We ran RPBE//rev-vdW-DF2 on the reaction Ru(cymene)(tmm)* → Ru(CH2C(CH)CH2)(cymene)* + H* on Ru(0001) precovered with 5.0 H per nm² (1.59 nm² cell, cymene: p-cymene, tmm: trimethylenemethane) (remark: the search may have missed a lower arrangement of the layer; the clean surface's value is doubtful) and found that its difference in gas-referenced transition-state energy between the covered and clean surfaces (covered − clean) is 0.31 eV.
We ran r²SCAN+rVV10 on Al/V co-doped tetragonal ZrO<sub>2</sub> (P42/nmc) with 6.25% Al and 6.25% V on the cation sites (0 GPa, Zr<sub>28</sub>Al<sub>2</sub>V<sub>2</sub>O<sub>64</sub> quasirandom supercell, single configuration) (remark: the tetragonal cell is distorted, and is tetragonal only on average) and found that its O effective coordination number is 2.9 and its mean bond length at O sites is 2.068 Å.
When I⁺ fragment ion production via e⁻ + CF<sub>2</sub>ClI → CF<sub>2</sub>Cl + I⁺ + 2e⁻ in the gas phase is calculated with r²SCAN-D4//ωB97X-D3(BJ), the thermodynamic energy threshold E<sub>thr</sub> at 0 K is 12.33 eV.
When the aqueous cleavage of the Si-Si bond of SiH2(OH)-Si(GeH3)3 (a cluster model of SiGe) by OH⁻ (3 further explicit waters, etchant at 1 mol/L, associative path) is calculated with PBE0-D3(BJ)/SMD//B3LYP-D4 (remark: this method missed its lab check), the ΔG(separated reactants → reactant complex) at 25 °C is -12.7 kJ mol⁻¹, the Gibbs free energy of the first transition state (Si-O bond formation) relative to the separated reactants at 25 °C is 45.6 kJ mol⁻¹, the relative free energy ΔG of the adduct IM1 at 25 °C (separated reactants taken as zero) is 17.9 kJ mol⁻¹, the Gibbs free energy change at 25 °C from the separated reactants to the second intermediate, with the bond broken and a new group bonded to the central atom is -29.2 kJ mol⁻¹, the relative Gibbs energy of the third transition state (hydrogen transfer, 25 °C, separated reactants = 0) is -13.3 kJ mol⁻¹ and the ΔG of the product complex vs. separated reactants (25 °C) is -74.6 kJ mol⁻¹.
When the band of the rock of CH3 bonded to N (the 3rd highest in wavenumber of 3 such; 6 modes per cell) at the reacting site after the step Si-H* + Hf(NMe2)4 → Si-Hf(NMe2)3* + HNMe2 on (2×1)-reconstructed Si<sub>0.5</sub>Ge<sub>0.5</sub>(100) surface with each dimer atom capped by a single H (supercell cross-section 1.2 nm²) is calculated with r²SCAN+rVV10 (remark: one random arrangement of the alloy; the product may have lower forms), the harmonic wavenumber of the lowest mode in the band is 1078 cm^-1 and the highest harmonic frequency in the band is 1097 cm^-1.
We ran HSE06 on a Mg<sub>Si</sub>-B<sub>Si</sub> pair in alpha-quartz SiO<sub>2</sub> (P3<sub>2</sub>21) (charge -2, spin 1/2, about C1 symmetry, nucleus: Si with 4 O at 1.59 to 1.63 Å, 3.09 Å from the atom with the most spin) (remark: the isotropic part lacks core polarization) and found that its Fermi-contact hyperfine coupling a for silicon-29 is 2.39 MHz and its A<sub>dip</sub>(²⁹Si) (A∥ = A<sub>iso</sub> + 2A_dip) is -0.49 MHz.
We ran r2SCAN on an O atom (bonded to 1 In, 1 Ga and 2 Zn; 2.76 Å from the defect) at an O vacancy holding two H (charge 0; as two H on metals; the missing O was bonded to 1 Ga and 3 Zn; nearest metals Zn at 2.0 Å, Zn at 2.1 Å, Ga at 2.6 Å, Zn at 2.8 Å and Zn at 3.3 Å) in amorphous mixed oxide of indium, gallium and zinc in the atomic proportions 1:3:6 (remark: such values missed their lab check; a learned potential made the glass) and found that its ¹⁷O QCC (C_Q) is -2.68 MHz and its EFG asymmetry parameter η is 0.56.
We ran DD-r²SCAN on a H<sub>i</sub>-Mg<sub>Zr</sub> pair in monoclinic ZrO<sub>2</sub> (energetically preferred configuration in each charge state) (remark: the pair may not be bound; not checked against measurements) and found that its P<sub>min</sub> (q = -3, E<sub>F</sub> at VBM), lowest principal value of the elastic dipole tensor P<sub>ij</sub> (P > 0 for expansion) is -1.8 eV, its middle eigenvalue of the elastic dipole tensor, charge state -3, E<sub>F</sub> at the valence band maximum (positive for lattice expansion) is 3.8 eV and its maximum eigenvalue of the elastic dipole tensor P<sub>ij</sub> for q = -3 and E<sub>F</sub> = E<sub>VBM</sub> (positive = expansive) is 17.8 eV.
We ran PBEsol ΔSCF on HSE06 geometries on an O atom (bonded to 2 Si at 1.61 to 1.65 Å with an angle of 140°; 3.2 Å from the defect's centre; 0.5 Å into the amorphous Si4O5N2 from the interface) at interstitial H (charge -1; 0.7 Å into the Si from the interface) in a stack of Si(001) with an overlayer of Si<sub>4</sub>O<sub>5</sub>N<sub>2</sub> (remark: atoms' shifts narrowly missed their lab check; one small model of the interface) and found that its O 1s chemical shift from the average binding energy in the bulk-like region of the amorphous Si<sub>4</sub>O<sub>5</sub>N<sub>2</sub> in the absence of the defect is -1.09 eV, its initial-state contribution to the O 1s core-level shift relative to the mean line position inside defect-free amorphous Si<sub>4</sub>O<sub>5</sub>N<sub>2</sub> is -0.28 eV and its total minus initial-state O 1s BE shift, both measured from the mean line inside the amorphous Si<sub>4</sub>O<sub>5</sub>N<sub>2</sub> with the defect absent is -0.81 eV.
We ran HSE06 on r²SCAN+rVV10 geometries on a free-standing (101) film of 6 cation layers cut from polar orthorhombic (Pca21) Hf0.5Zr0.5O2 (polar axis c, Hf and Zr in alternate planes, bare) (remark: not checked against measurements; the k-mesh can miss a band edge) and found that its E<sub>ea</sub> relative to the bulk conduction-band edge (positively polarised face) is 1.61 eV and its E<sub>vac</sub> − E<sub>CBM</sub>(bulk) at the negative polar face is 2.58 eV.
When the etch step (*Si)2(*SiCl)Si• + CHF3(g) → (*Si)2(*SiCl)SiF + CHF2(g) (the dangling bond taking F from CHF3) on Cl-terminated Si(100)-(2×1) (one Cl per dimer atom) (supercell cross-section 1.18 nm²) is calculated with rev-vdW-DF2//r²SCAN+rVV10 (remark: r2SCAN+rVV10 missed its lab check on barriers; semilocal DFT tends to lower or remove radicals' barriers), the reaction barrier measured from the adsorbed initial state is 0.74 eV, the saddle-point energy relative to the separated-reactant asymptote is 0.57 eV, the reverse barrier from the adsorbed products is 0.90 eV and the effective activation energy E<sub>a</sub>,eff (largest rise from any state to any subsequent state, desorption included) is 0.74 eV.
When an In atom (bonded to 5 O; 3.19 Å from the defect) at an O vacancy (charge +2; the missing O was bonded to 2 In and 1 Ga; nearest metals In at 2.3 Å, In at 2.5 Å, Ga at 3.0 Å, In at 3.2 Å and Ga at 3.4 Å) in amorphous InGaZnO<sub>4</sub> is calculated with LAK on r²SCAN geometries (remark: such values missed their lab check, which had only other elements; a learned potential made the glass), the C_Q(¹¹⁵In) is -224 MHz.